Relaxed structures from a DFT study of Hf on Si's site near the interface of Hf0.5Zr0.5O2/SiO2 on Si(001)

They can include metastable forms and reference structures, such as a clean host or a free molecule. Learned potentials proposed many of the starting structures, and made any amorphous part.

A periodic cell (H8Hf35O260Si243Zr32), relaxed in HSE06:
578
Lattice="10.8885 10.8885 0 -10.8885 10.8885 0 1.0861 -0.355 38.0228" pbc="T T T"
O -2.562 8.111 0.216
O -8.031 13.612 0.167
O 2.863 13.617 0.166
O -2.559 19 0.218
Si -1.416 9.261 0.262
Si -6.853 14.735 0.292
Si 4.04 14.741 0.291
Si -1.417 20.152 0.265
Si 1.6 1.724 0.433
Si 2.015 7.048 0.371
Si -6.775 9.392 0.434
Si 4.113 9.386 0.426
Si 1.607 12.616 0.434
Si 2.017 17.943 0.38
Si -3.675 6.967 0.505
Si -3.676 17.859 0.506
Si -1.699 3.579 0.623
Si -3.377 12.684 0.589
Si 7.516 12.689 0.584
Si -1.702 14.463 0.626
Si 0.257 8.15 1.547
Si -8.048 10.946 1.634
Si 2.844 10.944 1.628
Si 0.256 19.041 1.552
Si 3.038 5.464 1.72
Si 5.645 8.198 1.749
Si -2.39 10.905 1.718
Si 8.496 10.909 1.718
Si -5.208 13.676 1.67
Si 5.684 13.677 1.666
Si 3.04 16.354 1.724
Si -2.563 5.389 1.813
Si -5.242 8.196 1.751
Si -2.565 16.278 1.811
Si 0.111 2.769 1.864
Si 0.114 13.657 1.863
Si -1.087 6.803 3.001
Si -9.351 9.54 3.006
Si 1.539 9.54 3
Si -3.842 9.578 3.049
Si 7.044 9.579 3.048
Si -6.607 12.276 2.989
Si 4.284 12.275 2.983
Si -1.089 17.691 3.002
Si 1.57 4.168 3.073
Si -6.535 6.808 3.132
Si 4.351 6.809 3.127
Si 1.572 15.056 3.073
Si -1.097 1.3 3.198
Si -3.953 4.115 3.166
Si -1.093 12.187 3.195
Si -3.955 15.005 3.165
Si -2.528 2.719 4.444
Si 0.229 5.503 4.445
Si -7.964 8.201 4.39
Si -2.468 8.177 4.373
Si 2.926 8.203 4.386
Si -5.242 10.927 4.387
Si 5.646 10.929 4.386
Si -7.948 13.643 4.384
Si -2.526 13.607 4.437
Si 2.943 13.64 4.381
Si 0.228 16.39 4.444
Si -2.471 19.066 4.373
Si -5.232 5.48 4.543
Si 5.656 5.483 4.539
Si -10.62 10.848 4.501
Si 0.273 10.847 4.496
Si -1.142 4.107 5.775
Si 4.264 4.102 5.806
Si -3.816 6.851 5.806
Si 1.584 6.863 5.781
Si 7.069 6.853 5.806
Si -1.136 9.512 5.795
Si -6.589 9.558 5.762
Si 4.299 9.56 5.76
Si -9.271 12.276 5.791
Si -3.892 12.267 5.781
Si 1.62 12.274 5.788
Si 6.992 12.266 5.786
Si -1.143 14.994 5.772
Si 4.265 14.984 5.808
Si 1.581 17.748 5.784
Si -1.142 20.401 5.799
Si 0.228 2.749 7.136
Si 2.928 5.5 7.139
Si -5.209 8.211 7.138
Si 5.677 8.214 7.139
Si -2.505 10.906 7.112
Si 8.377 10.905 7.119
Si -5.234 13.64 7.137
Si 0.23 13.636 7.131
Si 5.649 13.634 7.147
Si 2.925 16.378 7.139
Si -2.478 5.468 7.166
Si 0.227 8.18 7.165
Si -7.919 10.927 7.16
Si 2.97 10.926 7.16
Si -2.48 16.357 7.162
Si 0.221 19.065 7.168
Si -1.161 1.386 8.477
Si -3.871 4.101 8.497
Si 1.579 4.142 8.488
Si -6.576 6.831 8.489
Si -1.123 6.831 8.535
Si 4.31 6.843 8.496
Si -9.302 9.553 8.495
Si -3.841 9.572 8.498
Si 1.589 9.554 8.499
Si 7.039 9.57 8.507
Si -6.556 12.294 8.52
Si -1.154 12.273 8.475
Si 4.322 12.288 8.534
Si -3.873 14.995 8.495
Si 1.574 15.023 8.493
Si -1.132 17.715 8.537
Si 0.188 0.01 9.825
Si 2.979 2.82 9.832
Si 0.194 10.898 9.829
Si 2.959 13.695 9.849
Si -2.525 2.734 9.863
Si -5.222 5.465 9.857
Si 0.232 5.469 9.887
Si 5.669 5.48 9.858
Si -7.914 8.21 9.852
Si -2.497 8.208 9.872
Si 2.969 8.218 9.87
Si 8.384 8.202 9.879
Si -5.169 10.947 9.863
Si 5.709 10.938 9.879
Si -2.522 13.623 9.85
Si 0.223 16.352 9.887
Si 1.585 1.417 11.059
Si 1.564 12.299 11.098
Si -1.18 4.112 11.198
Si -3.872 6.838 11.2
Si 1.606 6.85 11.222
Si 7.005 6.846 11.224
Si -6.506 9.57 11.185
Si 4.365 9.577 11.219
Si -1.191 14.997 11.2
Si 1.606 17.737 11.205
Si 4.342 4.144 11.269
Si -1.158 9.573 11.259
Si 9.724 9.569 11.258
Si -3.841 12.283 11.288
Si 7.035 12.279 11.297
Si 4.334 15.015 11.271
Si 0.209 2.689 12.432
Si -7.883 11.028 12.381
Si 2.984 11.028 12.434
Si 0.165 13.57 12.462
Si -2.533 5.49 12.568
Si 2.994 5.552 12.61
Si -5.169 8.21 12.6
Si 0.233 8.202 12.574
Si 5.697 8.211 12.638
Si -2.531 16.38 12.576
Si 2.983 16.433 12.593
Si 0.252 19.1 12.562
Si -2.526 10.892 12.691
Si 8.352 10.884 12.693
Si 5.681 13.645 12.68
Si -5.176 13.675 12.661
Si 1.562 4.082 13.713
Si 1.675 9.636 13.738
Si -9.178 9.651 13.709
Si 1.542 14.97 13.7
Si -1.071 1.354 13.914
Si -1.148 6.846 13.925
Si -6.581 12.268 13.915
Si -1.127 17.74 13.907
Si -3.858 4.155 14.025
Si -6.598 6.956 14.006
Si -1.124 12.257 13.983
Si 4.273 12.265 13.995
Si 4.278 6.952 14.064
Si -3.84 9.503 14.113
Si 7.012 9.525 14.143
Si -3.852 15.063 14.057
Si 0.615 0.233 15.132
Si 2.662 2.58 15.091
Si 0.065 5.218 15.058
Si -7.506 8.853 15.13
Si 2.576 13.469 15.13
Si 0.079 16.117 15.067
Si -2.135 2.998 15.173
Si 3.277 8.796 15.214
Si 5.1 10.428 15.248
Si -5.717 10.467 15.168
Si 0.555 11.089 15.159
Si -5.03 5.802 15.304
Si -2.155 13.931 15.273
Si 5.885 5.823 15.359
Si 8.275 7.896 15.418
Si -2.642 7.87 15.46
O 1.602 1.445 15.595
O 1.552 12.297 15.61
O -1.024 4.116 15.651
O -0.996 15.019 15.685
O -3.829 6.8 15.775
O 7.103 6.825 15.783
H 0.842 5.843 16.15
H 0.89 16.729 16.143
O 3.078 3.377 16.446
O 0.311 10.251 16.546
O 8.21 13.114 16.507
O 2.824 14.324 16.492
O 0.403 21.169 16.526
O -8.19 8.809 16.64
H -5.46 10.856 16.584
O 2.469 8.631 16.663
H 5.398 10.823 16.654
O -2.707 13.3 16.673
O 5.071 16.329 16.689
O 5.18 5.47 16.785
O -1.977 8.144 16.942
O -1.866 19.059 16.868
Si 1.286 9.371 17.517
Si 1.432 20.307 17.45
O 6.513 14.538 17.809
O -0.824 16.829 17.922
Si 2.616 3.464 17.994
O -0.842 5.984 17.991
Si 7.883 13.694 17.981
Si -0.932 18.451 18.044
O 0.577 19.046 17.987
O 1.1 4.079 18.11
Si 2.533 14.342 18.079
Si 5.318 15.584 18.094
Si -1.12 7.566 18.204
O 0.317 8.306 18.248
Si -3 13.76 18.196
O -4.322 14.682 18.184
Si 5.333 4.834 18.255
O -1.639 3.549 18.467
O 1.084 15.027 18.453
O 2.647 1.98 18.614
Si -0.373 4.574 18.648
O 2.018 10.281 18.63
O 2.555 12.845 18.64
O 3.865 15.092 18.647
O 3.853 4.29 18.683
O -8.901 10.302 18.684
O -1.607 14.448 18.754
Si -0.411 15.559 18.843
O 7.441 12.537 18.983
O -3.453 12.485 19.052
O -4.955 5.623 19.267
O 5.824 5.889 19.396
Si 1.997 11.628 19.528
Si -8.833 11.689 19.526
O -1.932 7.79 19.616
O -1.403 18.748 19.566
O 0.535 1.236 19.908
O 6.548 10.233 19.884
O 0.454 11.981 19.893
O -4.385 10.123 19.96
O -0.206 4.798 20.229
Si 7.464 11.539 20.235
Si -3.481 11.447 20.284
O 9.047 11.18 20.409
O -0.367 16.12 20.408
O -1.907 11.065 20.48
Si -4.575 5.251 20.8
O -7.965 11.506 20.866
O 2.864 11.459 20.863
Si -4.447 16.484 20.876
Si -0.574 1.034 21.038
O -3.081 15.652 20.989
O -3.147 4.57 21.094
Si -0.615 11.808 21.066
Si -1.795 8.031 21.222
Hf -0.503 18.129 21.187
Hf -5.042 8.819 21.273
Hf 5.814 9.139 21.322
O 5.158 15.176 21.418
O -4.6 6.711 21.509
O 6.672 7.136 21.472
O -6.938 8.211 21.514
O 5.373 4.622 21.629
O -0.599 8.944 21.615
O 6.956 12.166 21.624
O 2.984 16.664 21.633
O -3.962 12.08 21.678
Zr -1.235 4.504 21.822
O 3.085 5.772 21.764
O -0.951 13.245 21.806
O -0.88 2.424 21.874
O 4.122 8.22 21.894
O 1.327 18.688 21.874
O -3.146 8.611 22.017
O -1.671 6.611 22.065
O 1.49 7.748 22.148
Zr -1.455 15.175 22.069
O 3.028 3.171 22.195
O 2.845 14.031 22.182
Si 3.764 15.337 22.176
Si 2.855 18.165 22.218
Si 3.927 4.495 22.283
O 10.862 11.08 22.31
Si 2.944 7.236 22.415
O -0.001 11.13 22.399
O -1.124 19.547 22.432
O 7.242 9.528 22.631
O -5.641 10.213 22.62
O 4.936 10.542 22.612
O -1.635 17.21 22.607
Hf -7.738 11.931 22.769
Hf 3.171 11.901 22.762
O 0.39 15.659 23.095
O 0.348 4.759 23.166
Zr 0.609 9.216 23.176
Zr 7.758 7.689 23.28
O -8.413 9.961 23.276
O 2.467 9.976 23.343
Zr -3.386 6.655 23.353
Zr 0.507 20.24 23.403
Hf 6.558 11.635 23.513
O 1.539 1.853 23.59
Hf -4.354 11.632 23.591
O 1.546 12.678 23.682
O -6.014 12.776 23.671
O 4.888 12.852 23.677
O -4.466 5.008 23.848
O 3.743 15.601 23.82
Hf -0.499 1.611 23.917
O 3.875 4.667 23.932
O -2.083 4.866 23.943
O 3.113 18.251 23.865
Hf -0.487 12.386 24.014
O -2.539 12.581 24.026
O 8.379 12.854 23.979
O -4.169 15.923 24.046
O 3.268 7.279 24.071
O -5.178 7.569 24.05
O 5.853 7.672 24.141
O -1.793 15.099 24.1
Hf 1.862 3.848 24.175
Zr -6.593 9.202 24.222
Zr 4.314 9.23 24.215
Hf 1.799 14.669 24.171
O 0.524 7.782 24.717
O 0.482 18.663 24.684
Zr -0.508 5.994 24.778
O -2.242 7.431 24.821
O -0.247 10.606 24.836
O 10.624 10.698 24.814
Zr -0.626 16.779 24.755
Hf 5.23 5.91 25.041
O -4.732 10.073 24.956
O 6.099 10.148 24.967
Zr 7.45 14.465 25.028
Hf 4.992 16.763 25.03
O -2.21 18.345 24.989
O -7.249 11.14 25.13
Zr -3.409 14.376 25.106
O 3.624 11.187 25.16
O 0.096 3.036 25.264
O 0.168 13.863 25.332
O 1.256 16.334 25.447
O 1.353 5.435 25.477
O -4.358 12.479 25.602
O 6.594 12.52 25.55
Zr 4.517 13.03 25.742
Zr -6.377 13.062 25.794
O 2.66 2.955 25.872
O 2.716 13.889 25.913
Hf 2.15 7.27 26.035
O 5.545 14.884 25.955
Hf 2.012 18.143 26.049
O -7.303 8.693 26.083
O 3.665 8.752 26.113
O -5.334 14.847 26.05
O -4.246 6.258 26.367
O 3.769 6.023 26.523
O 6.657 6.279 26.537
O 3.642 16.897 26.494
O -1.147 5.975 26.647
O -2.299 9.718 26.581
O 8.59 9.758 26.597
O -1.156 16.834 26.684
Hf -2.628 7.556 26.837
Zr -4.09 10.605 26.812
Zr 6.771 10.646 26.811
O -2.941 3.723 26.934
O 1.249 9.087 26.944
Hf -0.384 10.395 26.869
Hf 10.473 10.453 26.907
O 1.176 19.982 26.923
O 1.436 0.759 26.955
Hf 8.251 7.553 26.975
Zr -7.918 10.427 26.986
Zr 2.996 10.44 27.007
O 1.439 11.633 26.987
O -2.936 14.58 27.021
O -0.981 12.313 27.123
O 9.923 12.371 27.13
Hf 0.902 2.707 27.183
Hf 0.924 13.567 27.206
O -6.236 11.736 27.407
O 4.727 11.722 27.402
O -4.4 8.77 27.633
O 6.508 8.807 27.673
Zr 6.475 15.782 27.932
Zr -4.4 15.751 28.016
O 1.871 6.833 28.084
O -0.949 7.896 28.09
O 1.808 17.704 28.084
O -0.516 3.916 28.245
O 7.26 12.018 28.245
O -0.968 18.765 28.164
O 2.249 3.721 28.338
O -3.647 11.974 28.259
O -0.506 14.752 28.281
O 2.243 14.604 28.383
Zr 3.344 5.457 28.508
Hf -2.029 13.343 28.474
Hf 8.846 13.401 28.459
O 4.899 14.526 28.505
Zr 3.317 16.329 28.533
O -2.897 6.151 28.592
O -5.998 14.503 28.583
O -2.863 16.99 28.693
Hf -0.956 5.854 28.81
Hf -0.928 16.688 28.844
O -5.735 6.38 28.872
O -8.155 9.636 28.945
O 5.168 6.377 28.953
Zr 0.815 8.481 29.049
O 2.763 9.652 28.976
O -0.293 10.292 28.956
O 10.577 10.308 28.954
Zr 0.788 19.362 29.064
Zr -5.305 12.715 29.3
Zr 5.585 12.742 29.27
O 0.894 1.854 29.45
Hf -5.146 8.3 29.465
Hf 5.735 8.31 29.485
O 0.892 12.724 29.481
O -3.603 14.292 29.517
O 7.28 14.351 29.477
O -5.532 10.416 29.713
O 5.379 10.455 29.743
O -7.184 12.338 29.982
O 3.71 12.366 29.958
O 0.157 6.913 30.185
O 0.183 17.784 30.215
Hf 2.355 2.954 30.25
O 9.232 12.747 30.34
Hf 2.338 13.826 30.285
O 2.844 5.075 30.407
O -1.654 12.708 30.367
O 2.862 15.97 30.422
O -3.542 8.185 30.467
O 7.352 8.197 30.464
Hf -7.333 10.311 30.597
Hf 3.583 10.341 30.617
Zr -0.018 11.338 30.681
Zr 10.868 11.372 30.675
O -1.346 4.63 30.818
O -1.333 15.501 30.84
O -6.5 8.436 30.979
O 4.403 8.466 31.006
O 0.902 9.326 30.973
O 0.892 20.223 30.967
O 5.838 13.369 31.328
O -5.045 13.327 31.354
Zr -2.972 14.094 31.506
Zr 7.908 14.119 31.485
O 1.943 0.812 31.701
O 1.058 3.65 31.724
O 1.965 11.711 31.704
O 1.063 14.552 31.76
Si -0.304 4.467 32.031
Si -3.182 8.395 32.024
Si 7.71 8.399 32.022
O 3.517 3.372 32.11
O 3.513 14.261 32.128
Si -0.305 15.359 32.065
O -3.81 4.928 32.179
Hf 0.269 7.835 32.222
O -3.81 15.798 32.183
Hf 0.272 18.724 32.229
O 2.4 7.193 32.344
O -1.721 7.837 32.271
O -1.714 18.736 32.268
O -3.417 9.942 32.407
O 7.47 9.946 32.405
O -1.004 10.971 32.405
O 9.874 11.002 32.384
O 2.399 18.08 32.354
Zr 2.516 5.165 32.528
Si -6.073 13.464 32.609
Si 4.826 13.474 32.601
Zr 2.515 16.055 32.553
O 0.346 5.786 32.68
O 7.8 12.591 32.724
O 0.338 16.68 32.716
O -7.666 9.822 32.783
O 3.225 9.826 32.807
O -3.071 12.576 32.754
O -4.379 7.588 32.863
O 6.522 7.582 32.86
O 4.747 5.946 33.047
Hf -6.821 7.938 33.045
Si -2.477 11.113 33.041
Si 8.399 11.131 33.025
O -6.656 12.004 33.017
O 4.255 12.003 32.995
Hf 4.061 7.936 33.051
Si -8.151 11.339 33.09
Si 2.753 11.347 33.097
O 4.743 16.832 33.051
O -1.102 3.575 33.162
Si -4.501 5.937 33.199
Si 6.393 5.933 33.194
O -1.103 14.459 33.186
O -5.475 14.19 33.941
O 5.424 14.195 33.937
O 0.3 8.685 34.014
O 0.298 19.587 34.017
O 1.919 0.754 34.414
O 1.93 11.658 34.415
O 2.436 5.213 34.491
O 2.444 16.106 34.509
O -3.694 5.831 34.611
O 8.244 10.952 34.645
O -3.689 16.717 34.608
O -2.643 10.932 34.662
Si -0.893 3.425 34.819
Si -0.894 14.308 34.841
O 3.413 7.621 34.909
O 3.424 18.516 34.905
O 0.626 2.864 35.179
O 0.63 13.759 35.193
O -1.623 7.448 35.342
O 8.803 13.383 35.342
O -1.618 18.334 35.342
O 3.48 2.519 35.435
O -1.252 4.894 35.377
O -2.08 13.369 35.361
O 3.487 13.419 35.433
O -1.256 15.777 35.398
Si 1.956 1.927 35.542
Si 2.446 6.457 35.524
Si -0.13 8.122 35.451
Si 1.963 12.826 35.548
Si -5.784 13.671 35.469
Si 5.111 13.681 35.467
Si 2.454 17.359 35.532
Si -0.129 19.018 35.453
Si -2.395 6.046 35.573
O -4.687 12.458 35.614
O 6.204 12.466 35.616
Si -2.396 16.935 35.576
Si -3.079 12.121 35.665
Si 7.812 12.134 35.657
O 0.939 6.971 35.824
O 0.948 17.874 35.825
O -0.075 9.21 36.688
O -5.455 14.679 36.71
O 5.438 14.689 36.709
O -0.079 20.105 36.691
O 1.876 1.245 37.01
O 2.881 5.901 36.99
O 1.887 12.137 37.011
O 2.886 16.801 36.996
O -3.008 5.99 37.075
O -3.016 16.889 37.076
H -5.045 9.611 37.246
H 5.843 9.604 37.237
O -2.747 11.682 37.173
O 8.155 11.692 37.162
H -0.135 3.651 37.316
H -0.137 14.534 37.32
O -6.774 7.908 37.983
O 4.115 7.9 37.976
